Simulation summary

SiSn (100) [Imm2, orthorhombic], 6.3 Å layer with hydrogen surface passivation by PBEsol -> surface energy relative to the bulk and H2 molecules 0.241 J/m²
In5PAs4 (11-20) [R3m, rhombohedral], 6.5 Å slab by PBE -> ionization energy 4.97 eV